r2SCAN on r2SCAN+rVV10 geometries run on Si in place of Zr at the 180° domain wall on (100) in polar orthorhombic (Pca21) ZrO2, with the tetragonal pattern reversed and the polar layers in register, charge 0, defect at (0, 0, 0) of the non-polar parent's cell, one defect per 51 Å² of wall, wall moving with oxygen crossing the cation plane (remark: not checked against measurements; the defect partly reverses its neighbours; the wall slides freely from some places; a well on the path isn't counted) finished: highest overall climb for the wall to pass the defect (easier direction) = 0.876 eV, highest overall climb for the wall to pass the defect (harder direction) = 0.908 eV
HSE run on missing O atom near the interface of amorphous SiO₂ with amorphous InGaZnO₄, atomistic model 2, z = 5.5 Å into a-InGaZnO₄ (z = 0 at interface 2), bonding neighbors: 3 Ga, 1 In (remark: one site in one model; shallow levels aren't counted; a lower structure may be missing) finished: stable charge across the gap of amorphous InGaZnO4 = 2 e